Calculated properties

## Ga₂SnO₄(010) (Ama2), top layer half a plane of O, then Sn, from the bulk band edges
r²SCAN results
electron affinity: 3.63 eV

## Sc6WO12 (R-3), (10-11) surface, ending in 2 O over Sc, from the bulk band edges
HSE06 results
electron affinity: 3.25 eV

## A-type Y2O3 (P-3m1), (10-11) surface, ending in half a plane of O over Y, from the bulk band edges
r²SCAN results
electron affinity: 1.48 eV
measured: Y2O3 (Ia-3): electron affinity = 1.84 eV

## Ca₄Ta₂O₉(10-2) (P2₁/c), top layer CaO, then Ca₂O, from the bulk band edges
HSE06 results
electron affinity: 0.36 eV

## scheelite-type YVO₄(112), top layer O, then O, from the bulk band edges
HSE06 results
electron affinity: 3.95 eV

## Ba₆Y₂Ti₄O₁₇(10-10) (P6₃/mmc), top layer Ba₂O₄ (out of Ba₄Ti₄O₆), then 2 O, Ba₂Ti₄O₂ (out of Ba₄Ti₄O₆) and 8 O, from the bulk band edges
HSE06 results
electron affinity: 2.12 eV

## MnF₃(100) (C2/c), top layer half a plane of F, then F and Mn, from the bulk band edges
r²SCAN+U results
electron affinity: 7.29 eV

## AgMgVO4 (Pnma), (100) surface, ending in O over V, Ag and 3 O, from the bulk band edges
r²SCAN results
electron affinity: 5.10 eV

## LiNbO₂(01-111) (R3m), top layer O, then Nb, from the bulk band edges
r²SCAN results
electron affinity: 1.39 eV

## ErMn₂O₅(010) (Pbam), top layer Er, then 2 O, from the bulk band edges
r²SCAN+U results
remark: 4f levels left out
electron affinity: 2.92 eV

## MgGaO(BO3) (Pnma), (102) surface, ending in MgGa over MgGaO8, from the bulk band edges
r²SCAN results
electron affinity: 2.95 eV

## Rb₄CdBr₆(10-11) (R-3c), top layer half a plane of Cd, then Br, from the bulk band edges
HSE06 results
electron affinity: 3.05 eV

## Na₂OsO₄(10-10) (P-62m), top layer O, then O and NaOs, from the bulk band edges
r²SCAN results
electron affinity: 4.94 eV

## olivine Mn₂GeS₄(110), top layer half a plane of Mn, then 2 S, GeS₂, Mn, half a plane of Mn and Mn, from the bulk band edges
HSE06 results
electron affinity: 2.42 eV

## BaO3 (Aea2), (011) surface, ending in half a plane of O over half a plane of Ba and O, from the bulk band edges
HSE06 results
electron affinity: 0.26 eV

## Al4SnO7 (Pmn21), (210) surface, ending in AlO3 over Al, from the bulk band edges
HSE06 results
electron affinity: 2.90 eV